Calculated properties

Within r2SCAN+D4, rhombohedral Na3AuS2 [R-3c] (remark: without LO-TO splitting) is found to have an ω_max(Γ) of 365 1/cm.

tetragonal NiCoGa2 [P4/mmm] was studied in r2SCAN meta-GGA (remark: without LO-TO splitting), where its ω_max(Γ) equals 245 1/cm.